Computed values

* tetragonal ZnAgMn (P4/nmm), (110) facet, film 7.9 angstroms in thickness: optPBE-vdW work function φ 4.80 eV
* tetragonal ZnVHf2 (P4/mmm), (110) facet, film 16.2 angstroms in thickness: r2SCAN (remark: doubtful) work function φ 4.10 eV
* trigonal InCuAgAu (P3m1), (11-20) facet, film 4.5 angstroms in thickness: r2SCAN+SOC work function φ 4.64 eV
* Cr4ZnC2P (P-6m2), (11-20) surface, 5.7 Å film: LDA work function φ 4.37 eV
* IrMo, slab model of the (110) surface, thickness ≈ 10 Å, indexed as {100} in the underlying cubic cell, Cu substituted for the outermost Ir: HSEsol work function φ 3.99 eV
* trigonal In2Pd2Sc (P-3m1), (0001) facet, film 10.9 angstroms in thickness: MS-PBEl work function φ 3.99 eV
* MgYAu4Zn2, (11-20) film, about 9 Å thick: HISS work function φ 4.28 eV
* Fe2Ge, slab model of the (110) surface, ~11 Å thick: PBEsol work function φ 4.68 eV